ReOs3Si3As [R3] was studied in r2SCAN+rVV10, where its energy of formation equals -0.18 eV/atom.
KTaF6 [R-3] was studied in DFT (r2SCAN), where its net moment equals 0.00 μB/atom.
Within DFT (r2SCAN), Cs4C5O11(CO3) [P1] is found to have a density of 2.93 g/cm³, an energy above competing phases of 54 meV/atom and a cohesive energy of 5.28 eV/atom.
Ag2AuPS4 [C2] was studied in r2SCAN+rVV10, where its density equals 5.56 g/cm³ and its cohesive energy equals 3.44 eV/atom.
Within DFT (r2SCAN), NdZn2Si2 [I4/mmm] is found to have a volume of 18.1 Å³/atom.
Within DFT (r2SCAN), NiCoO2 [R-3m] is found to have a density of 6.72 g/cm³ and a cohesive energy of 4.88 eV/atom.
NaSbTe2 [R-3m] was studied in r2SCAN+D3, where its volume equals 30.8 Å³/atom.
Within DFT (r2SCAN), Ba3La2Ge3 [P63/mcm] is found to have a density of 5.34 g/cm³, an energy above competing phases of 148 meV/atom, a cohesive energy of 3.84 eV/atom and a states at Fermi level of 0.16 per eV per atom.